DFT results

Task: estimate the RPBE//rev-vdW-DF2 result for the reaction Ru(dmpd)2* → Ru(CH3C(CH)CHC(CH2)CH3)(dmpd)* + H* on Ru(0001) precovered with 5.0 H per nm² (1.59 nm² cell, dmpd: 2,4-dimethylpentadienyl) (remark: the search may have missed a lower arrangement of the layer; the reactant is unbound in this method, so this means little).
Answer: activation barrier from the adsorbed reactant 0.38 eV

Q: What does rev-vdW-DF2 give for the reaction cyclo[C(CH2)CHCHCHCH]* → cyclo[C(CH)CHCHCHCH]* + H* on Rh(100) (remark: this method missed its lab check)?
A: The activation barrier from the adsorbed reactant is 0.84 eV and the energy of the transition state relative to the gas-phase reactant is -3.22 eV.

Task: estimate the rev-vdW-DF2 result for the reaction CH2C(C)O* → CHC(C)O* + H* on Al/Ru-terminated RuAl(110) (remark: this method missed its lab check).
Answer: activation barrier from the adsorbed reactant 1.18 eV

Q: What does r2SCAN+rVV10//rev-vdW-DF2 give for the reaction HF* → F* + H* on Al/Cu-terminated θ-CuAl2(101) (remark: the same calculation in rev-vdW-DF2 missed its lab check)?
A: The activation barrier from the adsorbed reactant is 0.03 eV and the energy of the transition state relative to the gas-phase reactant is -0.24 eV.

Q: What does rev-vdW-DF2 give for the reaction Pt(CH2CHCH2)2* → Pt(CH2CHCH2)(CH2CHCH)* + H* on Si-terminated PtSi(011) (axes b < a < c) precovered with 2.5 H per nm² (periodic surface cell of 1.58 square nanometres) (remark: this method missed its lab check on clean surfaces' barriers; the barrier may be too low, as DFT didn't follow the whole path)?
A: The activation barrier from the adsorbed reactant is 0.90 eV, the energy of the transition state relative to the gas-phase reactant is -2.86 eV and the energy of the transition state less that on the clean surface, both relative to the gas is 0.05 eV.

Q: What does RPBE//rev-vdW-DF2 give for OH* + * → H* + O* on Ir(100), with * a surface site?
A: The activation barrier from the adsorbed reactant is 0.91 eV.

Q: What does optB88-vdW//rev-vdW-DF2 give for the reaction (MeCp)* → cyclo[C(CH2)CHCHCHCH]* + H* on Si-terminated ZrSi2(021) (axes c < a < b) (remark: the same calculation in rev-vdW-DF2 missed its lab check)?
A: The activation barrier from the adsorbed reactant is 1.11 eV.

Q: What does optB88-vdW//rev-vdW-DF2 give for the reaction Si3H8* → SiH3SiHSiH3* + H* on Co/Si-terminated CoSi(100) precovered with 8.5 Cl per nm² (1.17 nm² cell) (remark: the same calculation in rev-vdW-DF2 missed its lab check on clean surfaces' barriers; the surface itself rearranges; it may split as it lands; the layer rearranges into a higher form than its reference, and a lower one may exist; the barrier may be too low, as DFT didn't follow the whole path)?
A: The activation barrier from the adsorbed reactant is 1.76 eV.

Task: estimate the r2SCAN+rVV10//rev-vdW-DF2 result for CH3CH2C* → CH3CHC* + H* over the clean Al-terminated D023-ZrAl3(110) surface (remark: the same calculation in rev-vdW-DF2 missed its lab check).
Answer: activation barrier from the adsorbed reactant 0.61 eV

Task: estimate the r2SCAN+rVV10//rev-vdW-DF2 result for the reaction Hf(NH2)(Cp)* → HfCp(NH)* + H* on Hf/N-terminated HfN(100) (remark: the same calculation in rev-vdW-DF2 missed its lab check; the barrier may be too low, as DFT didn't follow the whole path).
Answer: activation barrier from the adsorbed reactant 0.76 eV

Q: What does rev-vdW-DF2 give for the reaction SiF4* → SiF3* + F* on Si-terminated TaSi2(10-12) precovered with 3.9 Cl per nm² (1.53 nm² cell) (remark: this method missed its lab check on clean surfaces' barriers)?
A: The activation barrier from the adsorbed reactant is 0.55 eV, the reverse activation barrier from the separately adsorbed products is 0.95 eV, the energy of the transition state relative to the gas-phase reactant is 0.28 eV and the energy of the transition state less that on the clean surface, both relative to the gas is -0.14 eV.

Q: What does r2SCAN+rVV10//rev-vdW-DF2 give for the dissociation of SiCl2N(C(CH3)(NCH3))(CH3)* into Me-amd* and SiCl2* on Co/Si-terminated CoSi2(110) (Me-amd: N,N'-dimethylacetamidinate) (remark: the same calculation in rev-vdW-DF2 missed its lab check)?
A: The activation barrier from the adsorbed reactant is 0.49 eV.